DFT results

TlGeCl2F (P21/m) by r2SCAN+rVV10 => E_form -1.42 eV atom⁻¹
Sr2FeReO6 (C2/m, #12) by r2SCAN+U => Sr-site V_zz -3.96 ×10²¹ V/m², asymmetry parameter of the electric field gradient at Sr 0.45, absolute value of the nuclear quadrupole coupling constant of strontium 29.2 MHz, highest zero-field quadrupole resonance frequency of the Sr nuclei 4.78 MHz, Fe-site V_zz 13.5 ×10²¹ V/m², asymmetry parameter of the electric field gradient at Fe 0.07
La2NiRu (Amm2, #38) by DFT-r2SCAN => volume-specific absorption cross-section σ_abs/V of a small sphere in H₂O (400–700 nm) 12 μm²/μm³, volume-specific absorption cross-section σ_abs/V of a small sphere in H₂O (700–1350 nm) 3.3 μm²/μm³
Mn2Pd3Au2 (C2/m, #12) by DFT-r2SCAN => worst-axis ρ_0λ 21.6 ×10⁻¹⁶ Ω m²